Computed values

| crystal | space group | case | theory | remark | result |
|---|---|---|---|---|---|
| LiHfPdGa | F-43m, No. 216 | - | PET-OMAD-S+D3(BJ) (machine-learned potential) | - | longitudinal speed of sound in a polycrystal 4.460 km/s; transverse speed of sound in a polycrystal 2.268 km/s; elastic Debye temperature 309.4 K |
| Zn5SeS3Te | Cm | - | PBEsol | - | mean electron mass 0.13 electron masses |
| ZnScS$_2$ | R-3m, No. 166 | - | HSE06 | - | lowest optical phonon at the zone centre (negative if imaginary) 79.87 cm⁻¹ |
| CsH$_2$I | Pmmn, No. 59 | - | AM05 | doubtful: it includes the strain energy of another functional's geometry | energy of formation -0.77 eV per atom |
| XA-type Fe$_2$CoSi | - | (001) in-plane biaxial strain of +1.5%, no out-of-plane cell relaxation | SCAN+rVV10 | - | density of states within about 0.2 eV of the Fermi level 0.426 states/eV per atom; mean Fermi velocity 3.997 10⁵ m/s; spin polarisation near the Fermi level 26.95 %; largest spin moment on one atom 2.786 μB; energy relative to the unstrained cell 8.750 meV/atom; mean in-plane stress, positive in tension 7.921 GPa |
| Na$_2$HgGeSe$_4$ | I-42m, No. 121 | - | PET-OMAD-S (machine-learned potential) | - | bulk modulus 28 GPa |
| Ta$_6$TeS$_3$ | Amm2, No. 38 | - | SevenNet-l3i5 (machine-learned potential) | doubtful: it includes the strain energy of another functional's geometry | energy of formation -0.59 eV per atom |
| Rb$_2$InScS$_4$ | P-3m1, No. 164 | - | LDA | - | volume 23.2 Å³ per atom |